First-principles data

Within r2SCAN+rVV10, a monoclinic GaVP4O14(001) slab (P2_1, no. 4) is found to have an ionisation potential from a semi-local functional of 9.23 eV and an electron affinity Eea calculated with a semilocal XC functional of 7.76 eV.

Within r2SCAN, hexagonal Al3Mg (P6_3/mmc, no. 194) is found to have a magnetic moment of 0.00 μB per atom.

hexagonal Bi4InTi3Cs (P6/mmm, no. 191) was studied in r2SCAN+rVV10 (remark: the magnetic order is undecided), where its largest atomic magnetic moment equals 0.58 Bohr magnetons, its spontaneous magnetization equals 0.09 T, its Fermi-level spin polarization magnitude equals 5 % and its energy advantage of parallel spin alignment over the best alternative arrangement equals 0.0 meV per magnetic atom.

Within r2SCAN, Cu4Mo5O17 (P-1) is found to have a magnetic moment of 0.00 μB per atom.

Within r2SCAN, rhombohedral bismuth monotelluride (R-3m, no. 166) (wavelength: 633, thickness: 10) is found to have a lowest plasma energy ħω_p over all polarisations of 0.31 eV, a plasma frequency anisotropy ωp,mid/ωp,max along the principal axes of 1, a reflectivity at 633 nm of 61 %, a LSPR quality factor −ε′/ε″ (λ = 633 nm) of 0.00, a L* of 84 and a color coordinate a* of -1.

Within r2SCAN+rVV10, In5Bi3O (I4/mcm) is found to have a cell volume per atom of 26.2 Å³/atom.

tetragonal Ru2O5 (P4_2/mnm, no. 136) was studied in HSE06, where its calculated lowest direct bandgap equals 1.48 eV.

a tetragonal Os4LaB4(110) slab (P4_2/n, no. 86) was studied in r2SCAN, where its surface formation energy equals 2.19 J/m².

a cubic PtBaSi(201) slab (P2_13, no. 198) was studied in PBEsol, where its surface formation energy equals 1.05 J/m².

tetragonal InHgMgCuS4 (I-4, no. 82) was studied in HSE06, where its cell volume per atom equals 22.9 Å³/atom.

Within r2SCAN+rVV10, monoclinic SnMgLi2S4 (Pc, no. 7) is found to have a magnetic moment of 0.00 μB per atom.

orthorhombic HfCu2CaO4 (Pnnm, no. 58) was studied in r2SCAN, where its magnetic moment equals 0.00 μB per atom.

TaRu3 (Pm-3m) was studied in PBEsol, with faces that a learned potential relaxed and DFT didn't, where its formation energy of a 5 nm nanoparticle from MLIP-relaxed slabs (no DFT relaxation) equals 0.181 eV atom⁻¹.

tetragonal Fe6MoSb4 (I4/mmm, no. 139) was studied in r2SCAN, where its ΔHf equals 0.23 eV atom⁻¹.

Gd3MgHO5 (Cmc21) was studied in r2SCAN (remark: the magnetic order is undecided), where its magnetic moment equals 0.70 μB per atom.

Within r2SCAN, cubic Sc4MnMgS8 (F-43m, no. 216) (remark: the magnetic order is undecided) is found to have a magnetic moment of 0.36 μB per atom.

Within r2SCAN, cubic Sn2Ni20GeB6 (Fm-3m, no. 225) is found to have a mass per unit volume of 8.84 g/cm^3, an E_compound − E_competing phases of 3 meV per atom, a cohesive energy Ec of 5.11 eV atom⁻¹ and a DOS at EF of 0.64 per eV per atom.

Ti3Au4Sn4 (I-42m) was studied in HSE06, where its calculated lowest direct bandgap equals 1.11 eV and its calculated band gap with SOC equals 0.61 eV.

monoclinic SbS2 (C2/m, no. 12) was studied in r2SCAN+rVV10, where its magnetic moment equals 0.00 μB per atom.

Within r2SCAN, a monoclinic CuBaN(001) slab (C2/c, no. 15) (remark: on the second side of (001), nearest to Ba and N) is found to have a dissociative chemisorption energy of NH3 with fragments on neighbouring sites at the r²SCAN level of -2.18 eV.

Within r2SCAN+D4, LiBiO2(OH)2 (C2/c) is found to have a mass per unit volume of 5.55 g/cm^3 and an E_compound − E_competing phases of 21 meV per atom.

Within r2SCAN, monoclinic Zn6La12CsGe5AsO13 (P2/m, no. 10) is found to have a magnetic moment of 0.00 μB per atom.

Within r2SCAN+D4, tetragonal TiHf3PoTe (P4mm, no. 99) is found to have a magnetic moment of 0.00 μB per atom.

ZnSc5GaAl4O16 (C2/m) was studied in r2SCAN, where its weighted surface energy γ̄ (Wulff shape) equals 0.73 J/m², its percentage of total facet area from the dominant form in the equilibrium morphology equals 61 %, its equilibrium morphology flatness equals 2.77, its elongation of the Wulff shape equals 1.06, its Wulff crystal sphericity equals 0.72 and its 5 nm particle formation energy equals -3.232 eV atom⁻¹.